Calculated properties

Compound; Case; Theory; Remark; Result
W diffusion along the coincidence interface of Ru(0001) with Ta-terminated WC-type TaN(0001); matched at 16:13 surface cells, rotated by 13.9°, TaN strained by 2.2% and 2.2%; GGA-PBEsol; "the same calculation in r2SCAN missed its lab check; an idealized interface"; energy of W in the substitutional position above its ground-state configuration there 0.00 eV
diffusion of W within the plane of the Σ3 (112)/[1-10] symmetric tilt GB of FCC Rh; -; RPBE; the same calculation in r2SCAN missed its lab check; "energy of W in the substitutional position above its ground-state configuration there 0.00 eV; excess energy of the W_Rh–V_Rh defect complex over the most favorable W state there 1.35 eV; ΔE of the W interstitial or interstitialcy vs. the most stable W configuration there 2.51 eV"